Simulation summary

According to r2SCAN+U+rVV10 shifted to the HSE06 gap, CsTiSnBr6 (C2) has a static refractive index n(0) of 1.94, a high-frequency relative permittivity of 3.75, a refractive index at 589 nm of 2.05, a Δn(λ → ∞) of 0.164, a birefringence Δn at 589 nm of 0.280 and an energy at which direct absorption first reaches 1 per micrometre of 2.52 eV.
According to r2SCAN+rVV10 shifted to the HSE06 gap, monoclinic cerium tetrabromide (CeBr4) (C2/m, No. 12) has a static refractive index n(0) of 2.25, a high-frequency relative permittivity of 5.06, a refractive index at 589 nm of 3.13, a Δn(λ → ∞) of 0.151, a birefringence Δn at 589 nm of 0.769 and an energy at which direct absorption first reaches 1 per micrometre of 2.09 eV.
According to r2SCAN+U shifted to the HSE06 gap, monoclinic NiCo2SiO4 (Cm, No. 8) has a static refractive index n(0) of 2.21, a high-frequency relative permittivity of 4.88, a refractive index at 589 nm of 2.56, a Δn(λ → ∞) of 0.177, a birefringence Δn at 589 nm of 0.414 and an energy at which direct absorption first reaches 1 per micrometre of 2.33 eV.
At the r2SCAN shifted to the HSE06 gap level, trigonal CsNaPbF6 (P312, No. 149) shows a static refractive index n(0) of 1.43, a high-frequency relative permittivity of 2.04, a refractive index at 589 nm of 1.44, a Δn(λ → ∞) of 0.004, a birefringence Δn at 589 nm of 0.004 and an Abbe's number of 49.
According to r2SCAN shifted to the HSE06 gap, Sr2CuWO6 (I4/m) has a static refractive index n(0) of 2.10, a high-frequency relative permittivity of 4.39, a refractive index at 589 nm of 2.15, a Δn(λ → ∞) of 0.159, a birefringence Δn at 589 nm of 0.197 and an Abbe's number of 25.
According to r2SCAN shifted to the HSE06 gap, monoclinic Na2PtRh2O6 (C2/m, No. 12) has a static refractive index n(0) of 2.30, a high-frequency relative permittivity of 5.31, a refractive index at 589 nm of 2.42, a Δn(λ → ∞) of 0.404, a birefringence Δn at 589 nm of 0.473 and an Abbe's number of 14.
According to r2SCAN+rVV10 shifted to the HSE06 gap, tetragonal (H5O2)2(SO4) (P-421c, No. 114) has a static refractive index n(0) of 1.47, a high-frequency relative permittivity of 2.16, a refractive index at 589 nm of 1.48, a Δn(λ → ∞) of 0.046, a birefringence Δn at 589 nm of 0.047 and an Abbe's number of 90.
According to r2SCAN+rVV10 shifted to the HSE06 gap, Ba3SmInS6 (R-3c) has a static refractive index n(0) of 2.34, a high-frequency relative permittivity of 5.46, a refractive index at 589 nm of 2.46, a Δn(λ → ∞) of 0.089, a birefringence Δn at 589 nm of 0.117 and an Abbe's number of 15.
At the r2SCAN shifted to the HSE06 gap level, monoclinic EuGe(PO4)2 (C2/m, No. 12) shows a static refractive index n(0) of 1.69, a high-frequency relative permittivity of 2.84, a refractive index at 589 nm of 1.71, a Δn(λ → ∞) of 0.052, a birefringence Δn at 589 nm of 0.068 and an Abbe's number of 23.
At the r2SCAN shifted to the HSE06 gap level, monoclinic Na2TlPuO6 (P21/c, No. 14) shows a static refractive index n(0) of 2.20, a high-frequency relative permittivity of 4.86, a refractive index at 589 nm of 2.34, a Δn(λ → ∞) of 0.094, a birefringence Δn at 589 nm of 0.097 and an energy at which direct absorption first reaches 1 per micrometre of 3.00 eV.
At the r2SCAN shifted to the HSE06 gap level, triclinic KLiBi2F8 (P-1, No. 2) shows a static refractive index n(0) of 1.64, a high-frequency relative permittivity of 2.69, a refractive index at 589 nm of 1.66, a Δn(λ → ∞) of 0.031, a birefringence Δn at 589 nm of 0.033 and an Abbe's number of 43.
According to r2SCAN+rVV10 shifted to the HSE06 gap, orthorhombic Ba2MgP2 (Ibam, No. 72) has a static refractive index n(0) of 2.76, a high-frequency relative permittivity of 7.59, a refractive index at 589 nm of 3.16, a Δn(λ → ∞) of 0.140, a birefringence Δn at 589 nm of 0.146 and an energy at which direct absorption first reaches 1 per micrometre of 1.32 eV.
At the r2SCAN+U shifted to the HSE06 gap level, triclinic Ca9Y3Co4O24 (P1, No. 1) shows a static refractive index n(0) of 2.62, a high-frequency relative permittivity of 6.89, a refractive index at 589 nm of 2.88, a Δn(λ → ∞) of 0.480, a birefringence Δn at 589 nm of 0.048 and an energy at which direct absorption first reaches 1 per micrometre of 1.43 eV.
At the r2SCAN+U shifted to the HSE06 gap level, BaGeMoO5 (C2/c) shows a static refractive index n(0) of 2.67, a high-frequency relative permittivity of 7.13, a Δn(λ → ∞) of 1.706, a birefringence Δn at 589 nm of 1.540, an energy at which direct absorption first reaches 1 per micrometre of 1.23 eV and a theoretical offset of the absorption onset above the band gap of 0.01 eV.
According to r2SCAN shifted to the HSE06 gap, tetragonal Na2Zn2O3 (P43212, No. 96) has a static refractive index n(0) of 1.80, a high-frequency relative permittivity of 3.24, a refractive index at 589 nm of 1.87, a Δn(λ → ∞) of 0.008, a birefringence Δn at 589 nm of 0.006 and an Abbe's number of 12.
According to r2SCAN+rVV10 shifted to the HSE06 gap, monoclinic K2NaScBr6 (P21/c, No. 14) has a static refractive index n(0) of 1.78, a high-frequency relative permittivity of 3.17, a refractive index at 589 nm of 1.82, a Δn(λ → ∞) of 0.005, a birefringence Δn at 589 nm of 0.006 and an Abbe's number of 26.
According to r2SCAN shifted to the HSE06 gap, trigonal CsAcMo2O8 (P-3m1, No. 164) has a static refractive index n(0) of 1.73, a high-frequency relative permittivity of 2.99, a refractive index at 589 nm of 1.76, a Δn(λ → ∞) of 0.040, a birefringence Δn at 589 nm of 0.042 and an Abbe's number of 33.
According to r2SCAN shifted to the HSE06 gap, triclinic Hf2ON2 (P1, No. 1) has a static refractive index n(0) of 2.49, a high-frequency relative permittivity of 6.22, a refractive index at 589 nm of 2.60, a Δn(λ → ∞) of 0.025, a birefringence Δn at 589 nm of 0.030 and an Abbe's number of 19.
At the r2SCAN+U shifted to the HSE06 gap level, orthorhombic MnIn2O5 (Pnma, No. 62) shows a static refractive index n(0) of 2.29, a high-frequency relative permittivity of 5.24, a refractive index at 589 nm of 2.44, a Δn(λ → ∞) of 0.103, a birefringence Δn at 589 nm of 0.199 and an energy at which direct absorption first reaches 1 per micrometre of 2.69 eV.
At the r2SCAN shifted to the HSE06 gap level, LaWN3 (R3c) shows a static refractive index n(0) of 3.25, a high-frequency relative permittivity of 10.6, a refractive index at 589 nm of 3.73, a Δn(λ → ∞) of 0.360, a birefringence Δn at 589 nm of 0.514 and an energy at which direct absorption first reaches 1 per micrometre of 2.33 eV.
At the r2SCAN+U+rVV10 shifted to the HSE06 gap level, InTi2Br8 (C2/m) shows a static refractive index n(0) of 2.30, a high-frequency relative permittivity of 5.31, a refractive index at 589 nm of 1.85, a Δn(λ → ∞) of 0.762, a birefringence Δn at 589 nm of 1.272 and an energy at which direct absorption first reaches 1 per micrometre of 1.07 eV.
At the r2SCAN shifted to the HSE06 gap level, monoclinic strontium hafnium sulfide (SrHfS3) (C2/m, No. 12) shows a static refractive index n(0) of 2.46, a high-frequency relative permittivity of 6.07, a refractive index at 589 nm of 2.68, a Δn(λ → ∞) of 0.205, a birefringence Δn at 589 nm of 0.352 and an energy at which direct absorption first reaches 1 per micrometre of 2.46 eV.
According to r2SCAN+U shifted to the HSE06 gap, Na2LiMoCl6 (R3) has a static refractive index n(0) of 1.79, a high-frequency relative permittivity of 3.20, a refractive index at 589 nm of 1.83, a Δn(λ → ∞) of 0.002, a birefringence Δn at 589 nm of 0.003 and an Abbe's number of 27.
At the r2SCAN+rVV10 shifted to the HSE06 gap level, triclinic La2Bi7O14 (P1, No. 1) shows a static refractive index n(0) of 2.38, a high-frequency relative permittivity of 5.66, a refractive index at 589 nm of 2.30, a Δn(λ → ∞) of 0.277, a birefringence Δn at 589 nm of 0.213 and an energy at which direct absorption first reaches 1 per micrometre of 1.34 eV.
At the r2SCAN shifted to the HSE06 gap level, orthorhombic titanium dioxide (TiO2) (Pbcn, No. 60) shows a static refractive index n(0) of 2.43, a high-frequency relative permittivity of 5.92, a refractive index at 589 nm of 2.55, a Δn(λ → ∞) of 0.094, a birefringence Δn at 589 nm of 0.103 and an Abbe's number of 17. In the lab, TiO2 (phase not stated) shows a refractive index of 2.71. In the lab, TiO2 (rutile, P42/mnm) shows an electronic permittivity of 7.33 (low temperature) and a size of the birefringence of 0.2871 (single crystal, at 589 nm, positive uniaxial).
According to r2SCAN shifted to the HSE06 gap, K2NpSbO6 (Fm-3m) has a static refractive index n(0) of 1.97, a high-frequency relative permittivity of 3.88, a refractive index at 589 nm of 2.03, an energy at which direct absorption first reaches 1 per micrometre of 2.66 eV, a theoretical offset of the absorption onset above the band gap of 0.56 eV and an energy at which direct absorption first reaches 10 per micrometre of 4.56 eV.
At the r2SCAN+rVV10 shifted to the HSE06 gap level, monoclinic K3Ac2InS6 (C2/m, No. 12) shows a static refractive index n(0) of 2.16, a high-frequency relative permittivity of 4.67, a refractive index at 589 nm of 2.28, a Δn(λ → ∞) of 0.105, a birefringence Δn at 589 nm of 0.147 and an Abbe's number of 11.
At the r2SCAN shifted to the HSE06 gap level, tetragonal K2CrH5 (P4/mmm, No. 123) shows a static refractive index n(0) of 1.65, a high-frequency relative permittivity of 2.73, a refractive index at 589 nm of 1.69, a Δn(λ → ∞) of 0.019, a birefringence Δn at 589 nm of 0.024 and an Abbe's number of 25.
According to r2SCAN+U shifted to the HSE06 gap, monoclinic ZnCoP2O7 (P21/c, No. 14) has a static refractive index n(0) of 1.70, a high-frequency relative permittivity of 2.89, a refractive index at 589 nm of 1.72, a Δn(λ → ∞) of 0.036, a birefringence Δn at 589 nm of 0.038 and an Abbe's number of 66.
According to r2SCAN+rVV10 shifted to the HSE06 gap, triclinic Ag2CuPdBr6 (P1, No. 1) has a static refractive index n(0) of 2.57, a high-frequency relative permittivity of 6.60, a refractive index at 589 nm of 2.84, a Δn(λ → ∞) of 0.473, a birefringence Δn at 589 nm of 1.676 and an energy at which direct absorption first reaches 1 per micrometre of 1.44 eV.
At the r2SCAN shifted to the HSE06 gap level, monoclinic ZnSbBO5 (C2/c, No. 15) shows a static refractive index n(0) of 1.85, a high-frequency relative permittivity of 3.42, a refractive index at 589 nm of 1.88, a Δn(λ → ∞) of 0.061, a birefringence Δn at 589 nm of 0.063 and an Abbe's number of 50.
At the r2SCAN shifted to the HSE06 gap level, cubic HfOSe (P213, No. 198) shows a static refractive index n(0) of 2.66, a high-frequency relative permittivity of 7.10, a refractive index at 589 nm of 2.80, an Abbe's number of 17, an energy at which direct absorption first reaches 1 per micrometre of 4.16 eV and a theoretical offset of the absorption onset above the band gap of 0.75 eV.